formula; space group; system; method; remark; result
MnCo2Al2Ga2; Fmm2; -; TASK; -; magnetization M 0.47 μB per atom
Li7NbO6; R3; -1% biaxial strain parallel to (11-20); LDA; doubtful: the differences between the cells may be largely numerical noise or rounding; orientationally averaged effective hole mass (harmonic average) 1.166 m_e